Computed values

## Rb2HfAs2S6 (space group P-3)
r2SCAN+rVV10 results
electron density-of-states effective mass: 5.0 m_0
CB effective density of states at 300 K: 2.8e+20 per cm³
ΔE to next CB: 0.75 eV
hole effective mass: 1.7 m_0
m_dh*: 7.8 m_0
effective DOS N_v (T = 300 K): 5.4e+20 per cm³

## Hf5In2C3 (space group R-3m)
r2SCAN meta-GGA results
density of states at the Fermi energy including spin-orbit interaction: 0.22 per eV per atom

## Mg30CoHfO32 (space group P4/mmm)
r2SCAN+U results
E_f: -2.95 eV per atom

## Y2Ru2Zn (space group C2/c)
r2SCAN meta-GGA results
distance between nearest ruthenium atoms: 2.46 angstrom
Ru–Zn nearest-neighbor distance: 2.60 angstrom
Y–Ru nearest-neighbor distance: 2.92 angstrom